{"compound": "Cu2ZrS3", "space_group": "C2/m", "method": "r2SCAN meta-GGA", "calculated smallest direct band-gap energy Eg,dir [eV]": 0.71}
{"compound": "Rb2ThF6", "space_group": "P-62m", "method": "r2SCAN meta-GGA", "calculated smallest direct band-gap energy Eg,dir [eV]": 7.20, "calculated Eg (with SOC) [eV]": 7.08}